DFT results

Ge1 Ru4 Sn1 Zn2 (P4/mmm), 1 + 1 superlattice by r²SCAN → density of electronic states g(E) within roughly 0.4 eV on either side of the Fermi level 0.875 states/eV per atom